First-principles data

* cubic BaCl2 (Fm-3m), -1.5% [001] uniaxial strain: DFT (PBE) mass density 3.478 g/cc, mean NN distance 3.185 angstrom, shortest center-to-vertex distance in the Cl coordination polyhedron 3.185 angstrom, maximum first-shell Cl–neighbour separation r_max 3.185 angstrom, ⟨ε⊥⟩ 0.399 % [measured: unstrained BaCl2 (Pnma): density 3.89 g/cm³ (298 K)]
* InN (indium nitride) (F-43m), -2% (001) biaxial strain: GFN1-xTB (tight binding) lowest optical phonon frequency at Γ (imaginary shown as negative) 432.4 cm⁻¹
* Cs2MoTlF6 (cesium molybdenum thallium fluoride) (Fm-3m): DFT (PBE) polycrystalline shear modulus in the Voigt-Reuss-Hill approximation 10.14 GPa, Hill-averaged Young's modulus 27.44 GPa, elastic stiffness constant C11 59.07 GPa, elastic stiffness constant C12 17.25 GPa, elastic stiffness constant C44 5.95 GPa, largest local spin magnetic moment μ_spin 1.693 μ_B
* Ga2NP (Cm), ε = +2% along [100], all other strain components zero: DFT (PBEsol) theoretical band-gap energy 0.00 eV
* GaAl3P2Sb2 (P-4m2): r2SCAN+D3(BJ) volume 24.2 Å³ per atom
* Na2CoSnO4 (sodium cobalt tin oxide) (C2/m), -1% (001) biaxial strain: DFT (r2SCAN) theoretical band-gap energy 1.36 eV
* HTaO3 (R-3): PET-MAD-S 1.6+D3(BJ) (machine-learned potential) (remark: doubtful: it relaxed to a cell whose proportions differ from the given one's by over 8%) lowest optical phonon frequency at Γ (imaginary shown as negative) -1482 cm⁻¹
* Sb4S3SeTe2, sheet, -1.2% uniaxial strain in its plane, at right angles to a shortest lattice vector: PBE+D3(BJ) (remark: doubtful) electron affinity (EA) 4.38 eV
* Al3SbPAs (P3m1): DFT (PBE) mass density 3.459 g/cc, mean NN distance 2.473 angstrom, length of lattice vector a 4.113 angstrom, c lattice constant 10.11 angstrom, avg. NN distance at the Al site (4 neighbors) 2.525 angstrom
* AgMnSi (silver manganese silicide) (F-43m): DFT (r2SCAN) N(E) within ~0.2 eV of EF 0.255 states/eV per atom, ⟨vF⟩ 9.333 10⁵ m/s, spin polarisation of the electronic states near the Fermi level 41.81 %, largest local spin magnetic moment μ_spin 4.164 μ_B
* Sc2Pd3Al3 (P-4m2), +2.25% biaxial strain in the (001) plane: DFT (PBEsol) perpendicular strain ε⊥ along the (001) normal -2.890 %
* Na2HI (P4/mmm), at 1 GPa: DFT (PBEsol) length of lattice vector a 3.654 angstrom, c lattice constant 7.065 angstrom, mass density 3.061 g/cc, mean NN distance 3.078 angstrom